Calculated properties

DFT (r2SCAN) run on indium gallium oxide (amorphous, 1 In per 2 Ga), In atom (with a share of the trapped electrons; neighbours O at 2.17, 2.23, 2.32 and 2.55 Å; nearest metal In at 2.86 Å; 4.03 Å from the defect) at an O vacancy holding one H (charge -1; as H on metal; the missing O was bonded to 3 Ga; nearest metals Ga at 1.9 Å, Ga at 2.1 Å, Ga at 2.4 Å, Ga at 2.7 Å and Ga at 3.4 Å) (remark: a learned potential made the glass; it may ionize in a larger cell; metals trap two of the electrons, and in HSE06 such forms are almost never as stable as charge +1) finished: change in atomic-sphere s occupancy Δns (same atom, with the defect minus without) = 0.22
DFT (r2SCAN) run on indium gallium oxide (amorphous, 3 In per 1 Ga), In atom (with a share of the trapped electrons; neighbours O at 2.15, 2.24, 2.29 and 2.29 Å; nearest metal In at 2.88 Å; 2.81 Å from the defect) at interstitial H (charge -1; as a hydroxyl; nearest metals In at 2.5 Å, Ga at 2.7 Å, In at 2.8 Å, In at 2.8 Å and In at 3.1 Å) (remark: a learned potential made the glass; metals trap two of the electrons, and in HSE06 such forms are almost never as stable as charge +1) finished: change in atomic-sphere s occupancy Δns (same atom, with the defect minus without) = 0.13
DFT (r2SCAN) run on amorphous In-Ga-Zn oxide (In:Ga:Zn = 4:1:1), Ga atom (with a share of the trapped electrons; neighbours O at 1.85, 1.86 and 1.94 Å; nearest metal In at 2.70 Å; 1.84 Å from the defect) at an O vacancy holding one H (charge -1; as H on metal; the missing O was bonded to 2 In, 1 Ga and 1 Zn; nearest metals In at 1.7 Å, Ga at 1.8 Å, Zn at 2.3 Å, In at 2.5 Å and Zn at 3.8 Å) (remark: a learned potential made the glass; metals trap two of the electrons, and in HSE06 such forms are almost never as stable as charge +1) finished: change in atomic-sphere s occupancy Δns (same atom, with the defect minus without) = 0.08
DFT (r2SCAN) run on InGaZnO4 with an amorphous structure, In atom (with a share of the trapped electrons; neighbours O at 2.21, 2.25, 2.26 and 2.28 Å; nearest metal In at 2.83 Å; 1.59 Å from the defect) at an O vacancy with one H 3.5 Å away (charge -1; as H on metal; the missing O was bonded to 3 In and 1 Ga; the metals nearest to the vacant site are In at 1.6 Å, In at 1.8 Å, In at 2.2 Å, Zn at 3.5 Å and Ga at 3.6 Å) (remark: a learned potential made the glass; metals trap two of the electrons, and in HSE06 such forms are almost never as stable as charge +1) finished: change in atomic-sphere s occupancy Δns (same atom, with the defect minus without) = 0.20
DFT (r2SCAN) run on gallium zinc oxide (amorphous, 2 Ga per 1 Zn), Ga atom (with a share of the trapped electrons; neighbours O at 1.88, 1.93 and 1.98 Å; H at 2.05 Å; nearest metal Ga at 2.42 Å; 1.47 Å from the defect) at an O vacancy holding one H (charge -1; as H on metal; the missing O was bonded to 3 Ga; nearest metals Ga at 1.5 Å, Ga at 1.7 Å, Ga at 2.1 Å, Zn at 3.6 Å and Ga at 3.6 Å) (remark: a learned potential made the glass; metals trap two of the electrons) finished: change in atomic-sphere s occupancy Δns (same atom, with the defect minus without) = 0.11
DFT (r2SCAN) run on amorphous Ga-Zn oxide (Ga:Zn = 1:1), Ga atom (with a share of the trapped electrons; neighbours O at 1.84, 1.97 and 2.02 Å; nearest metal Zn at 2.33 Å; 2.67 Å from the defect) at interstitial H (charge -1; as a hydroxyl; nearest metals Zn at 2.4 Å, Zn at 2.4 Å, Zn at 2.5 Å, Zn at 2.6 Å and Ga at 2.7 Å) (remark: a learned potential made the glass; metals trap two of the electrons; includes a lasting rearrangement of the glass) finished: change in atomic-sphere s occupancy Δns (same atom, with the defect minus without) = 0.17
DFT (r2SCAN) run on amorphous In-Ga oxide (In:Ga = 2:1), In atom (with a share of the trapped electrons; neighbours O at 2.12, 2.25, 2.27 and 2.29 Å; nearest metal Ga at 2.75 Å; 1.97 Å from the defect) at an O vacancy holding one H (charge -1; as H on metal; the missing O was bonded to 2 In and 1 Ga; nearest metals Ga at 1.5 Å, In at 2.0 Å, In at 2.6 Å, In at 3.2 Å and Ga at 3.2 Å) (remark: a learned potential made the glass; it may ionize in a larger cell; metals trap two of the electrons, and in HSE06 such forms are almost never as stable as charge +1) finished: change in atomic-sphere s occupancy Δns (same atom, with the defect minus without) = 0.15
DFT (r2SCAN) run on amorphous In-Ga-Zn oxide (In:Ga:Zn = 3:1:2), In atom (with a share of the trapped electrons; neighbours O at 2.13, 2.14, 2.19 and 2.24 Å; nearest metal In at 2.78 Å; 2.05 Å from the defect) at an O vacancy (charge 0; the missing O was bonded to 3 In and 1 Ga; nearest metals In at 1.9 Å, In at 2.1 Å, In at 2.3 Å, Ga at 2.9 Å and Zn at 3.3 Å) (remark: a learned potential made the glass) finished: change in atomic-sphere s occupancy Δns (same atom, with the defect minus without) = 0.08
DFT (r2SCAN) run on indium zinc oxide (amorphous, 2 In per 1 Zn), In atom (with a share of the trapped electrons; neighbours O at 2.14, 2.15, 2.18 and 2.39 Å; nearest metal In at 2.98 Å; 2.41 Å from the defect) at interstitial H (charge -1; as a hydroxyl; nearest metals In at 2.4 Å, In at 2.5 Å, Zn at 2.6 Å, In at 2.7 Å and In at 2.8 Å) (remark: a learned potential made the glass; it may ionize in a larger cell; metals trap two of the electrons, and in HSE06 such forms are almost never as stable as charge +1; includes a lasting rearrangement of the glass) finished: change in atomic-sphere s occupancy Δns (same atom, with the defect minus without) = 0.11
DFT (r2SCAN) run on gallium zinc oxide (amorphous, 1 Ga per 2 Zn), Ga atom (with a share of the trapped electrons; neighbours O at 1.91, 1.93 and 2.00 Å; nearest metal Zn at 2.47 Å; 1.42 Å from the defect) at an O vacancy (charge 0; the missing O was bonded to 1 Ga and 3 Zn; nearest metals Ga at 1.4 Å, Zn at 2.0 Å, Zn at 2.4 Å, Zn at 2.5 Å and Ga at 3.4 Å) (remark: a learned potential made the glass; includes a lasting rearrangement of the glass) finished: change in atomic-sphere s occupancy Δns (same atom, with the defect minus without) = 0.13
DFT (r2SCAN) run on In2O3 with an amorphous structure, In atom (with a share of the trapped electrons; neighbours O at 2.09, 2.13, 2.27 and 2.29 Å; nearest metal In at 2.82 Å; 2.5 Å from the defect) at interstitial H (charge -1; as a hydroxyl; nearest metals In at 2.5 Å, In at 2.6 Å, In at 2.8 Å, In at 2.9 Å and In at 3.3 Å) (remark: a learned potential made the glass; it may ionize in a larger cell; metals trap two of the electrons, and in HSE06 such forms are almost never as stable as charge +1) finished: change in atomic-sphere s occupancy Δns (same atom, with the defect minus without) = 0.10
DFT (r2SCAN) run on amorphous In-Ga-Zn oxide (In:Ga:Zn = 2:1:3), Zn atom (with a share of the trapped electrons; neighbours O at 1.95 and 2.01 Å; nearest metal Zn at 2.43 Å; 1.57 Å from the defect) at an O vacancy (charge 0; the missing O was bonded to 1 In, 1 Ga and 2 Zn; nearest metals Zn at 1.6 Å, Zn at 1.6 Å, In at 2.0 Å, Ga at 2.3 Å and Zn at 3.3 Å) (remark: a learned potential made the glass) finished: change in atomic-sphere s occupancy Δns (same atom, with the defect minus without) = 0.15
DFT (r2SCAN) run on amorphous In-Ga-Zn oxide (In:Ga:Zn = 5:1:6), Zn atom (with a share of the trapped electrons; neighbours O at 1.95, 1.96 and 2.05 Å; nearest metal Ga at 2.65 Å; 1.91 Å from the defect) at an O vacancy holding one H (charge -1; as H on metal; the missing O was bonded to 1 In, 1 Ga and 2 Zn; nearest metals Ga at 1.5 Å, Zn at 1.9 Å, In at 2.0 Å, Zn at 2.7 Å and Zn at 2.8 Å) (remark: a learned potential made the glass; it may ionize in a larger cell; metals trap two of the electrons, and in HSE06 such forms are almost never as stable as charge +1) finished: change in atomic-sphere s occupancy Δns (same atom, with the defect minus without) = 0.04
DFT (r2SCAN) run on amorphous mixed oxide of indium, gallium and zinc in the atomic proportions 3:2:1, In atom (with a share of the trapped electrons; neighbours O at 2.15, 2.25, 2.27, 2.42 and 2.46 Å; nearest metal Ga at 2.98 Å; 1.86 Å from the defect) at an O vacancy (charge 0; the missing O was bonded to 2 In and 1 Ga; nearest metals In at 1.7 Å, In at 1.9 Å, Ga at 2.6 Å, Ga at 3.1 Å and Ga at 3.4 Å) (remark: a learned potential made the glass) finished: change in atomic-sphere s occupancy Δns (same atom, with the defect minus without) = 0.12
DFT (r2SCAN) run on indium zinc oxide (amorphous, 5 In per 1 Zn), In atom (with a share of the trapped electrons; neighbours O at 2.12, 2.15 and 2.18 Å; nearest metal Zn at 2.76 Å; 1.23 Å from the defect) at an O vacancy (charge 0; the missing O was bonded to 2 In and 1 Zn; nearest metals In at 1.2 Å, In at 2.1 Å, Zn at 2.2 Å, Zn at 3.1 Å and In at 3.4 Å) (remark: a learned potential made the glass) finished: change in atomic-sphere s occupancy Δns (same atom, with the defect minus without) = 0.18
DFT (r2SCAN) run on amorphous Ga2O3, Ga atom (with a share of the trapped electrons; neighbours O at 1.88, 1.97, 1.97 and 2.19 Å; nearest metal Ga at 2.41 Å; 3.28 Å from the defect) at interstitial H (charge -1; as a hydroxyl; nearest metals Ga at 2.4 Å, Ga at 2.5 Å, Ga at 2.7 Å, Ga at 3.3 Å and Ga at 3.3 Å) (remark: a learned potential made the glass; metals trap two of the electrons; includes a lasting rearrangement of the glass) finished: change in atomic-sphere s occupancy Δns (same atom, with the defect minus without) = 0.13
DFT (r2SCAN) run on amorphous In-Ga-Zn oxide (In:Ga:Zn = 1:3:2), In atom (with a share of the trapped electrons; neighbours O at 2.15, 2.16 and 2.35 Å; nearest metal Ga at 2.74 Å; 1.79 Å from the defect) at an O vacancy (charge 0; the missing O was bonded to 1 In and 2 Ga; nearest metals Ga at 1.8 Å, In at 1.8 Å, Ga at 2.8 Å, Ga at 3.3 Å and Zn at 3.3 Å) (remark: a learned potential made the glass) finished: change in atomic-sphere s occupancy Δns (same atom, with the defect minus without) = 0.23
DFT (r2SCAN) run on indium zinc oxide (amorphous, 1 In per 2 Zn), Zn atom (with a share of the trapped electrons; neighbours O at 1.91 and 1.98 Å; nearest metal Zn at 2.46 Å; 1.92 Å from the defect) at an O vacancy holding one H (charge -1; as H on metal; the missing O was bonded to 5 Zn; nearest metals Zn at 1.8 Å, Zn at 1.9 Å, Zn at 2.1 Å, Zn at 2.2 Å and Zn at 2.3 Å) (remark: a learned potential made the glass; it may ionize in a larger cell; metals trap two of the electrons, and in HSE06 such forms are almost never as stable as charge +1) finished: change in atomic-sphere s occupancy Δns (same atom, with the defect minus without) = 0.12
DFT (r2SCAN) run on indium gallium oxide (amorphous, 1 In per 1 Ga), Ga atom (with a share of the trapped electrons; neighbours O at 1.86, 1.88 and 2.13 Å; nearest metal Ga at 2.58 Å; 1.56 Å from the defect) at an O vacancy holding one H (charge -1; as H on metal; the missing O was bonded to 1 In and 2 Ga; nearest metals Ga at 1.6 Å, Ga at 1.6 Å, In at 2.3 Å, In at 3.4 Å and Ga at 3.6 Å) (remark: a learned potential made the glass; metals trap two of the electrons, and in HSE06 such forms are almost never as stable as charge +1) finished: change in atomic-sphere s occupancy Δns (same atom, with the defect minus without) = 0.11
DFT (r2SCAN) run on gallium zinc oxide (amorphous, 1 Ga per 5 Zn), Zn atom (with a share of the trapped electrons; neighbours O at 1.92 and 2.15 Å; nearest metal Zn at 2.45 Å; 2.73 Å from the defect) at interstitial H (charge -1; as a hydroxyl; nearest metals Ga at 2.4 Å, Zn at 2.6 Å, Zn at 2.7 Å, Zn at 2.8 Å and Zn at 2.8 Å) (remark: a learned potential made the glass; metals trap two of the electrons, and in HSE06 such forms are almost never as stable as charge +1; includes a lasting rearrangement of the glass) finished: change in atomic-sphere s occupancy Δns (same atom, with the defect minus without) = 0.15
DFT (r2SCAN) run on amorphous mixed oxide of indium, gallium and zinc in the atomic proportions 10:1:1, In atom (with a share of the trapped electrons; neighbours O at 2.06, 2.16, 2.18 and 2.43 Å; nearest metal In at 2.85 Å; 2.09 Å from the defect) at an O vacancy holding one H (charge -1; as H on metal; the missing O was bonded to 3 In and 1 Zn; nearest metals In at 2.1 Å, In at 2.1 Å, Zn at 2.2 Å, In at 2.6 Å and Zn at 3.7 Å) (remark: a learned potential made the glass; it may ionize in a larger cell; metals trap two of the electrons, and in HSE06 such forms are almost never as stable as charge +1) finished: change in atomic-sphere s occupancy Δns (same atom, with the defect minus without) = 0.07
DFT (r2SCAN) run on amorphous In-Ga-Zn oxide (In:Ga:Zn = 2:3:1), Ga atom (with a share of the trapped electrons; neighbours O at 1.87, 1.91 and 1.94 Å; nearest metal Ga at 2.39 Å; 4.64 Å from the defect) at interstitial H (charge -1; as a hydroxyl; nearest metals Ga at 2.3 Å, Zn at 2.5 Å, In at 2.6 Å, Ga at 3.1 Å and In at 3.1 Å) (remark: a learned potential made the glass; metals trap two of the electrons, and in HSE06 such forms are almost never as stable as charge +1; includes a lasting rearrangement of the glass) finished: change in atomic-sphere s occupancy Δns (same atom, with the defect minus without) = 0.14
DFT (r2SCAN) run on amorphous In-Ga-Zn oxide (In:Ga:Zn = 3:1:1), Ga atom (with a share of the trapped electrons; neighbours O at 1.88, 1.89 and 2.01 Å; nearest metal In at 2.80 Å; 1.45 Å from the defect) at an O vacancy (charge 0; the missing O was bonded to 2 In, 1 Ga and 1 Zn; nearest metals Ga at 1.4 Å, In at 2.0 Å, In at 2.2 Å, Zn at 2.6 Å and Ga at 3.2 Å) (remark: a learned potential made the glass; it may ionize in a larger cell) finished: change in atomic-sphere s occupancy Δns (same atom, with the defect minus without) = 0.12